| Crystal | Space group | Case | Theory | Remark | Formation energy E_f [eV] |
|---|---|---|---|---|---|
| F7FrY2 | Cmmm, orthorhombic | Y_i (q = 0) defect, 30-atom cell, from the pure elements | HSE06 hybrid DFT | - | 4.74 |
| InPt9Zn2 | P4/mmm, tetragonal | V_Pt (q = 0) defect (site 2 of 4), 24-atom cell, from the pure elements | PET-OMat-S (machine-learned potential) | - | 1.09 |
| Pb6SSe4Te | P1, triclinic | Pb_i (q = 0) defect, 36-atom cell, from the pure elements | HSE06 hybrid DFT | doubtful: it includes the strain energy of another functional's geometry | 2.07 |
| Al3LaPd2 | P6/mmm, hexagonal | Pd_Al (q = 0) defect, 36-atom cell, from the pure elements | r2SCAN meta-GGA | - | 0.07 |
| Pt3Si2Sr | P63/mmc, hexagonal | O_i (q = 0) defect, 36-atom cell, from the pure elements | MS-PBEl | doubtful: it includes the strain energy of another functional's geometry | -2.70 |
| Cs2Cu3F12Hf | R-3m, rhombohedral | Cu_i (q = 0) defect, 36-atom cell, from the pure elements | SevenNet-l3i5 (machine-learned potential) | not the ground state | 0.98 |
| PtRh2V | Ama2, orthorhombic | v_Rh (q = 0) defect (next to 2 Pt, 6 Rh and 4 V), 32-atom cell, from the pure elements | DFT (PBEsol) | - | 2.41 |
| CoGe2Sr | R-3m, rhombohedral | V_Ge (q = 0) defect, 32-atom cell, from the pure elements | r2SCAN+rVV10 | doubtful: it includes the strain energy of another functional's geometry | 1.65 |
| Mg2Au9Ag | P4/mmm | neutral Ag interstitial, 48-atom cell, from the pure elements | DFT (PBEsol) | - | 3.56 |
| Cd3Hg2S4Te | Imm2, orthorhombic | Te_Hg (q = 0) defect (next to 4 S), 30-atom cell, from the pure elements | r2SCAN+D3(BJ) | - | 2.25 |
| Mg2PdPt | Cmmm, orthorhombic | Pd_Pt (q = 0) defect, 32-atom cell, from the pure elements | r2SCAN+SOC | doubtful: it includes the strain energy of another functional's geometry | 0.32 |
| Ba5Mg4In4 | P-1 | neutral Ba vacancy (4-fold site), 26-atom cell, from the pure elements | r2SCAN+SOC | doubtful: it includes the strain energy of another functional's geometry | 0.97 |
| AlGaNP | P3m1, trigonal | V_N (q = 0) defect, 36-atom cell, from the pure elements | PET-OMAD-S (machine-learned potential) | - | 2.36 |
| Ti2TaFe | P4/mmm | neutral Ti-on-Ta antisite, 32-atom cell, from the pure elements | HSE06 hybrid DFT | doubtful: it includes the strain energy of another functional's geometry | -0.03 |
| AgAu3 | P63/mmc, hexagonal | V_Ag (q = 0) defect, 24-atom cell, Ag-rich | r2SCAN meta-GGA | - | 0.79 |
| C3Hf4Sb | P63/mmc, hexagonal | H_i (q = 0) defect, 48-atom cell, from the pure elements | DFT (PBEsol) | - | 0.65 |
| Au2Ga2Sr | P4/nmm, tetragonal | V_Ga (q = 0) defect (5-fold site), 30-atom cell, from the pure elements | HSE06 hybrid DFT | doubtful: it includes the strain energy of another functional's geometry | 1.05 |
| MoSTe3W | P3m1, trigonal | V_W (q = 0) defect (next to 3 S and 3 Te), 48-atom cell, from the pure elements | PET-OMat-S (machine-learned potential) | doubtful: it includes the strain energy of another functional's geometry | 2.83 |
| Al2Ga6N5P3 | Pm, monoclinic | V_Ga (q = 0) defect (site 6 of 6), 32-atom cell, from the pure elements | r2SCAN+rVV10 | doubtful | 3.27 |
| C5MoNbW3 | P3m1, trigonal | V_C (q = 0) defect (site 2 of 5), 40-atom cell, from the pure elements | HSE06 hybrid DFT | doubtful: it includes the strain energy of another functional's geometry | 2.47 |
| Al2InN4Y | I-4, tetragonal | V_In (q = 0) defect, 40-atom cell, from the pure elements | DFT (PBEsol) | - | 5.60 |
| In2GaAl5N8 | Cm | neutral N vacancy (site 7 of 8), 32-atom cell, from the pure elements | DFT-LDA | doubtful: it includes the strain energy of another functional's geometry | 4.45 |
| Ba2O6SnTi | Fm-3m, cubic | Sn_Ti (q = 0) defect, 40-atom cell, from the pure elements | MACE-MPA-0+D3(BJ) (machine-learned potential) | - | 4.57 |
| CuGeSr | P63/mmc, hexagonal | Ge_Cu (q = 0) defect, 24-atom cell, from the pure elements | SevenNet-l3i5 (machine-learned potential) | - | -0.75 |